First-principles data

- hydroxylated MgO(111), with 13.1 bridging OH per nm², W atom (in F5W; bonded to 5 F, and to O of the surface) of reacted WF6 (split into F5OW (with O from the slab, with no bond to the surface) and F (on Mg)), coverage 1.09 per nm²: r2SCAN on r2SCAN+rVV10 geometries (remark: other products may be lower; less sure, as electrons probably drifted into a level that the hole pulls down) Q_Bader of W (final state, incl. core-hole charge) 3.16 e, ΔN_Bader of the adsorbate (core-hole state minus ground state, overestimates charge transfer) 0.39
- 2H-WSe2 (P63/mmc), niobium-phosphorus pair (Nb_{W}–P_{Se}), 2H polytype, at the measured lattice, charge 0: r2SCAN average Bader charge of 2 W atoms 2.6 Å from the defect center 1.05 e, atoms-in-molecules (AIM) charge of one selenium atom 2.6 Å from the defect's center -0.60 e, average Bader charge of 2 Se atoms 2.7 Å from the defect center -0.60 e, average Bader charge of 2 Se atoms 3.5 Å from the defect center (lower-valued of 2 types at that distance) -0.61 e, q_Bader(Se) at 3.5 Å from the defect centre (mean of 2 atoms, higher-valued of 2 distinct sets there) -0.55 e, atoms-in-molecules (AIM) charge of one tungsten atom 3.5 Å from the defect's center 1.08 e
- an extra W atom in organosilicate glass (SiCOH) with one methyl group to each Si, charge +2, mean over cells' lowest sites: r2SCAN (remark: the glass is a bond-switching model) Bader charge of W 1.97 e, total magnetization 1.3 μB
- Ru2Al3 (I4/mmm), substitutional tungsten on the ruthenium site (W_{Ru}): r2SCAN Bader charge on W -1.37 e, atomic magnetic moment of tungsten 0.45 μB, relaxation volume ΔV_rel 5.9 Å3, minimum W-Ru distance 2.45 angstrom, minimum W-Al distance 2.68 angstrom
- Ta5N6 (P63/mcm), interstitial tungsten (W_{i}) diffusion: r2SCAN Bader atomic charge of tungsten in the transition-state configuration 1.46 e, W magnetic moment at the saddle point 0.01 μB, saddle-point relaxation volume 14.9 Å3, shortest W-N interatomic distance at the saddle point 2.19 angstrom, shortest W-Ta interatomic distance at the saddle point 2.73 angstrom
- W(110) with one threefold-site O atom per two top-layer W atoms (2×1 periodicity), surface W atom (bonded to 2 O and 10 W, and to O of the adsorbate; 1.1 Å below the adsorbate-free surface's top heavy atom; one of 2 alike) beside reacted MoO2Cl2 (split into ClMoO2 (on W) and Cl (on W)), coverage 0.88 per nm²: r2SCAN on r2SCAN+rVV10 geometries (remark: other products may be lower) ground-state partial charge on W from Bader analysis 0.88 e, Q_Bader of W (final state, incl. core-hole charge) 0.33 e
- MoC (P-6m2), substitutional tungsten on the molybdenum site (W_{Mo}): r2SCAN Bader charge on W 1.51 e, atomic magnetic moment of tungsten 0 μB, relaxation volume ΔV_rel 0.2 Å3, minimum W-C distance 2.19 angstrom, minimum W-Mo distance 2.82 angstrom